DFT results

## H_i in a-InGaZnO$_4$ (quench rate 270 K/ps), charge +1, as a hydroxyl whose O is bonded to In at 2.15 Å, In at 2.18 Å, In at 2.43 Å, with the next O 1.89 Å from H
DFT (r2SCAN) results
remark: a learned potential made the glass; this method's wavenumbers just missed their lab check
O-H stretching frequency in the harmonic approximation: 3494 1/cm
interatomic distance of the O–H bond: 0.978 Å
Bader atomic charge of H: 0.61 e

## titanium cluster containing 2 atoms, supported on ruthenium(0001), lowest form found, unreacted with the surface
r2SCAN+rVV10 results
remark: this method missed its lab check
binding energy per atom relative to isolated adatoms (positive = bound): -0.07 eV
detachment energy of one atom to an isolated adatom: -0.14 eV
E/atom above the bulk metal: -0.93 eV
cluster binding energy per atom with respect to atoms in vacuum (> 0 if bound): 5.81 eV

## gas-phase reaction IrF3 → IrF2 + F
a collision-limit estimate on CCSD(T)//PBE0-D3(BJ) results
remark: not checked against measurements; the program warned about an electronic state
log10 of the upper-bound first-order rate constant (s⁻¹) in the high-pressure limit at 200 °C: -16.4
log10 of the upper-bound first-order rate constant (s⁻¹) in the high-pressure limit at 300 °C: -10.8
log10 of the upper-bound first-order rate constant (s⁻¹) in the high-pressure limit at 400 °C: -6.9

## 4H-silicon carbide, $\mathrm{S_{C}}$ defect, on the hexagonal site of C, net spin 0 μB at charge +2 and 1 μB at charge +1
hybrid DFT (HSE06) results
remark: from an extrapolated curve; such barriers missed their lab check, and real ones can be far lower
classical barrier for electron capture at charge state +2 (configuration-coordinate diagram): 0.03 eV
Marcus-theory energy barrier to electron capture, initial charge +2: 0.00 eV
Marcus barrier for hole capture in charge state +1: 2.26 eV

## gas-phase reaction Al(CH3CH(CH2)CH3)2(CH3) → Al(CH3CH(CH2)CH3)(CH3CHCH2)(CH3) + CH3
CCSD(T)//PBE0-D3(BJ) results
remark: not checked against measurements
reaction enthalpy Δ$_r$H at T = 298 K: 319.5 kJ mol⁻¹

## single Mo adatom on a bilayer of Ag adopting the in-plane lattice of Mo(110)
transition-state theory on r2SCAN+rVV10 results
remark: not checked against measurements; a lower route may have been missed; the added element's arrangement is assumed; the prefactor is assumed, and may be tenfold off
exchange frequency per pathway with a surface atom at 25 °C: 0.027 s⁻¹
exchange frequency per pathway with a surface atom at 100 °C: 17 s⁻¹
exchange frequency per pathway with a surface atom at 250 °C: 26000 s⁻¹
exchange frequency per pathway with a surface atom at 400 °C: 1.5e+06 s⁻¹

## pseudomorphic Nb on Mo(100), 2 monolayers
r2SCAN+rVV10 results
remark: the slab's magnetism may be an artefact
work function: 4.08 eV
shortest bond from the contact layer to a substrate Mo atom: 2.75 Å
net Bader charge per atom of the first layer: 0.36 e
unsigned Hirshfeld spin moment per atom in the outermost layer: 0.23 μ_B
d-band center of the top layer relative to the Fermi level: 0.57 eV

## ordered Hf$_{0.5}$Zr$_{0.5}$O$_2$ in Pc, $\mathrm{C_{O}}$ defect, polar orthorhombic phase, Hf and Zr in alternate (001) planes, charge -1, spin 1/2, on the O site with 2 Hf and 2 Zr at a mean 2.19 Å, about C1 symmetry, nucleus: Hf with 6 O at 2.08 to 2.31 Å and 1 C at 2.23 Å, 2.23 Å from the atom with the most spin
hybrid DFT (HSE06) results
remark: this charge is never the stable one
Voronoi spin population of the atom: 0.042 electrons
net s-electron spin within the atom's projector augmented-wave sphere: 0.002 electrons
l = 1 component of the spin population in the atom's PAW sphere: 0.006 electrons
d-orbital spin population in the atom's PAW sphere: 0.029 electrons

## SiH$_2$Cl$_2$(ads) on TaSi$_2$(10$\bar{1}$2) with Si termination
detailed balance with unit sticking on optB88-vdW//rev-vdW-DF2 results
remark: the same calculation in rev-vdW-DF2 missed its lab check on binding energies; some starts fell apart, so it may be short-lived
log10 k$_{des}$ (s⁻¹) at 200 °C: 9.4
log10 k$_{des}$ (s⁻¹) at 300 °C: 10.7
log10 k$_{des}$ (s⁻¹) at 400 °C: 11.6

## CH$_2$NH$_2$(ads) → CH$_2$NH(ads) + H(ads) on the Rh(111) surface
r2SCAN+rVV10//rev-vdW-DF2 results
remark: not checked against measurements; the slab's lower magnetic state isn't used
surface reaction energy ΔE, each adsorbate in its own cell: -0.01 eV

## Cd$_2$Ba$_3$Sb$_4$ in C2/m, r2SCAN structure, axes b < c < a
LAK results
remark: without dispersion, so weakly bound layers or chains may lie too far apart; its Fermi surface is small, so slight doping could change this greatly
mean Fermi velocity v$_F$: 3.51 ×10⁵ m/s

## triniobium octachloride (Nb$_3$Cl$_8$) in P$\bar{3}$m1
optB88-vdW//rev-vdW-DF2 results
remark: open d shells are described poorly without a U; only collinear orders in a small cell were searched
net magnetic moment per f.u.: 0.00 μ_B
largest atomic magnetic moment: 0.24 μ_B

## Cu$_2$O(100) model of the Cu native oxide, with 5.6 bridging OH sites per nm², H2 adsorbed, 1.43 nm² cell, gas at 10 Pa
transition-state theory on rev-vdW-DF2//r2SCAN+rVV10 results
remark: not checked against measurements
log10 of the equilibrium fractional coverage by the intact molecule at 250 °C, ignoring reactions: -7.2

## silicon (Si), $\mathrm{C_{i}}$–$\mathrm{H_{i}}$, charge -1, atom: C with 1 H at 1.10 Å and 3 Si at 1.88 to 1.89 Å, part of the defect
PBEsol ΔSCF on r2SCAN geometries results
remark: such values missed their lab check; one k-point can split like atoms by about 0.3 eV
C 1s XPS chemical shift vs. C on the Si site (q = 0): -1.39 eV

## zinc oxide (ZnO), $\mathrm{Na_{Zn}}$ defect, charge -1, no free-carrier scattering, 1e20 defects/cm³, averaged over directions
r2SCAN + T-matrix and Boltzmann transport results
remark: this method missed its lab check on dopants that give free carriers
lattice thermal conductivity κ$_L$ at room temperature in the mass-only approximation for defect scattering: 43.9 W/m·K

## surface-bound CH$_3$ on the (211) facet of iridium, 1.09 nm² cell
rev-vdW-DF2 results
coverage-averaged adsorption energy at 10.1/nm², per adsorbate, negative when stable: -2.07 eV
coverage-averaged adsorption energy at 11.0/nm², per adsorbate, negative when stable: -1.94 eV

## protonolysis reaction TiF$_4$(g) + HCOOH(g) → Ti(HCOO)F$_3$(g) + HF(g)
ωB97X-D3(BJ) results
new Ti–O bond length in the first product: 2.01 Å
Mayer bond order (MBO) of the newly formed Ti–O bond in the first product: 1.11
charge on Ti in the first product from Hirshfeld population analysis: 0.75 e
newly formed H–F bond distance in product 2: 0.93 Å
H-F Mayer BO (bond formed, product 2): 0.97

## a-Ga-Zn-O (cation ratio Ga:Zn = 1:2), O atom (bonded to 1 Ga and 2 Zn at 1.83 to 2.01 Å), defect-free, quenched sample 2
DFT (r2SCAN) results
remark: such values missed their lab check; a learned potential made the glass
¹⁷O quadrupole coupling constant (C_Q): 3.92 MHz
quadrupolar asymmetry: 0.76

## HfO$_2$/SiO$_2$ (both amorphous) between (001)-oriented TiN electrodes with O added at an areal density of 1.7 nm⁻², Si atom (bonded to 4 O at 1.61 to 1.63 Å; 3.5 Å into the amorphous SiO2 from the electrode's outer plane) in a stack
PBEsol ΔSCF on r2SCAN geometries results
remark: atoms' shifts narrowly missed their lab check; one small model of the interface; the oxide's binding energies are probably too high
binding energy of the silicon 2p core level from the Fermi energy, calibrated using one experimental line: 102.65 eV

## CH$_3$NCH(O)O(ads) → CH$_3$NCHO(ads) + O(ads) on the Cu(111) surface
rev-vdW-DF2 results
remark: not checked against measurements
surface reaction energy ΔE, each adsorbate in its own cell: -1.14 eV

## Br in place of one Pd atom in the top plane of the Pd(111) surface, Br relaxes off the site
r2SCAN+rVV10 on rescaled rev-vdW-DF2 geometries results
remark: the same calculation in rev-vdW-DF2 missed its lab check on pure metals
incorporation energy of Br in place of Pd (Br supplied by gaseous HBr minus ½ H$_2$, displaced atom going to crystalline Pd): -0.73 eV
ΔE$_{seg}$ (this site minus the equivalent site at 4.5 Å depth): -2.34 eV

## the aqueous cleavage of the Si-N bond of Si(NH2)3-NHSiH3 (a cluster model of silicon nitride) by HF with acetic acid, 3 further explicit waters, etchant at 1 mol/L, its parts already together, associative path
B3LYP-D4/C-PCM results
remark: this method missed its lab check; probably overstates the barrier, as another protonated group would leave first; ωB97M-V's Si-N barriers are far below those from measured etch rates
ΔG(lower → upper point) at T = 25 °C using the barrier-determining pair from ωB97M-V: 23.3 kJ mol⁻¹

## rutile tin dioxide in P4$_2$/mnm, $\mathrm{C_{O}}$ defect, charge -1, spin 1/2, about C2v symmetry, nucleus: Sn with 5 O at 2.06 to 2.12 Å and 1 C at 2.08 Å, 2.08 Å from the atom with the most spin, mean of 3 alike
r2SCAN on HSE06 geometries results
Voronoi spin population of the atom: 0.000 electrons

## Al$_{0.67}$Sc$_{0.33}$N with 8.33% cation-site B doping in the layered-hexagonal (h-BN-type) phase, layers held planar, clamped to the wurtzite phase's (0001) plane at 0% biaxial strain, one quasi-random Al28Sc16B4N48 cell
HSE06 on r2SCAN+rVV10 geometries results
remark: not checked against measurements
E$_{VBM}$ − E$_{VBM}$(wurtzite film), aligned at the anions: 0.59 eV
CBM relative to the wurtzite film's CBM (anion-aligned): -0.34 eV

## rs-AlN with 25 cation% Cr, stress-free, one quasi-random Al36Cr12N48 cell
r2SCAN+rVV10 results
remark: an electronic state is unsure
cell volume normalized per cation site: 16.88 Å^3
M$_{tot}$ per cell (spin only, FM start): 36 μ_B

## hydroxylated monoclinic ZrO2(-111), with 4.5 bridging OH per nm², MoCl5 adsorbed on a full inhibitor layer of bis(dimethylamino)dimethylsilane (bound by SiMe2(NMe2)2 + H* → SiC4H12N* + C2H7N; 2.3 per nm²), 1.33 nm² cell, gas at 10 Pa
transition-state theory on rev-vdW-DF2//r2SCAN+rVV10 results
remark: not checked against measurements; the reference layer relaxed to a lower form; with estimated vibrations
log10 of the equilibrium fractional coverage by the intact molecule at 400 °C, ignoring reactions: -10.6

## aqueous-phase conversion of [TeOF$_3$(OH)$_2$]⁻ to [TeOF$_4$(OH)]⁻ by HF with release of H$_2$O
PBE0-D3(BJ)/SMD//B3LYP-D4 with no outer waters results
remark: not checked against measurements, and ωB97M-V/SMD's mean absolute error on binding constants is 8.1 log units
base-10 logarithm of the equilibrium constant at 25 °C: 3.0

## Mo(NH$_2$)(HI)I* on the Mo/N-terminated β-Mo$_2$N(001) surface
rev-vdW-DF2 results
remark: this method missed its lab check; some starts fell apart, so it may be short-lived
reaction energy to form it from solid molybdenum and gaseous HI, NH$_3$ and H$_2$: -3.02 eV

## a-Si$_3$N$_4$ slab terminated by NH$_2$ (4.3 nm⁻²) and NH (4.3 nm⁻²), reaction NH2* + ethanedithiol → C2H5S2* + NH3 (ethanedithiol = 1,2-ethanedithiol), 1.16 nm² cell
rev-vdW-DF2//r2SCAN+rVV10 results
remark: not checked against measurements; its edge-sharing tetrahedra may be unusually reactive; one patch of a glass that a learned potential made; the slab has a lower form
E(separated products) − E(separated reactants): -0.23 eV

## YAG (YAG), $\mathrm{Mg_{Al}}$ defect, on the 16a site with 6 O neighbours at a mean 1.92 Å
DD-RSH-CAM results
remark: this method missed its lab check
highest stable defect charge state: 1 e
q$_{min}$ (lowest stable charge state): -1 e

## amorphous In-Ga oxide (In:Ga = 1:1), O atom (bonded to 3 In and 1 Ga; 2.86 Å from the defect) at an O vacancy (charge 0; the missing O was bonded to 1 In and 2 Ga; nearest metals Ga at 1.4 Å, Ga at 1.6 Å, In at 2.6 Å, In at 3.8 Å and In at 3.9 Å)
LAK on r2SCAN geometries results
remark: such values missed their lab check; a learned potential made the glass
¹⁷O quadrupole coupling constant (C_Q): -2.94 MHz

## m-hafnium oxide, $\mathrm{Ru_{i}}$ defect, net spin 0 μB at charge 0 and 1 μB at charge -1, in a metastable form at charge 0
DFT (r2SCAN) results
remark: a lower electronic state was found; one charge is never the lowest (negative U); such energies were too low in their lab check
E$_{abs}$ for electron photoemission to the conduction band from q = -1 (vertical): 2.53 eV